{"formula": "the Σ33 (441)[1-10] symmetric tilt grain boundary in fcc Al", "xc": "r2SCAN", "d_min(Al-Al) [Å]": 2.58}